Computed values

LAK on r2SCAN geometries predicts that an O atom (neighbours Ga at 1.82 Å (which has 4 O), Ga at 1.86 Å (3 O), Zn at 2.00 Å (4 O); 2.72 Å from the defect) at an O vacancy (charge +1; the missing O was bonded to 2 Ga and 1 Zn; nearest metals Ga at 1.9 Å, Zn at 2.3 Å, Ga at 2.4 Å, Ga at 2.9 Å and Ga at 3.3 Å) in amorphous oxide of Ga and Zn in the atomic ratio 2:1 (remark: not checked against measurements; a learned potential made the glass; this form is never the stable one in HSE06) has an A_iso(¹⁷O) of -76.0 MHz, a ¹⁷O hyperfine principal value (smallest in magnitude) of -63.0 MHz, a principal ¹⁷O HFCC (middle in magnitude) of -63.0 MHz and a largest-magnitude principal value of the ¹⁷O hyperfine tensor of -101 MHz.
r²SCAN gives an O atom (neighbours Ga at 1.89 Å (which has 4 O), Ga at 2.01 Å (5 O), In at 2.16 Å (5 O), In at 2.37 Å (3 O); 4.93 Å from the defect) at an O vacancy holding one H (charge 0; as H on metal; the missing O was bonded to 2 In and 1 Ga; nearest metals Ga at 1.6 Å, In at 2.2 Å, In at 2.7 Å, Ga at 3.1 Å and Ga at 3.4 Å) in amorphous In-Ga oxide (In:Ga = 1:2) (remark: not checked against measurements; a learned potential made the glass; this form is never the stable one in HSE06) an A_iso(¹⁷O) of -79.0 MHz, a ¹⁷O hyperfine principal value (smallest in magnitude) of -68.0 MHz, a principal ¹⁷O HFCC (middle in magnitude) of -69.0 MHz and a largest-magnitude principal value of the ¹⁷O hyperfine tensor of -100 MHz.